When the decomposition of N2O* into N2* and O* over Rh(111) with MeCp preadsorbed at 1.9 × 10¹⁴ cm⁻² (1.57 nm² cell) is calculated with rev-vdW-DF2, the length of the breaking N-O bond in the transition state is 1.56 Å, the imaginary frequency of the transition state (magnitude, rigid slab) is 474 1/cm, the q_ads(TS), net Bader charge is -0.84 e and the ΔE_ZPE‡ for the forward reaction is -0.04 eV.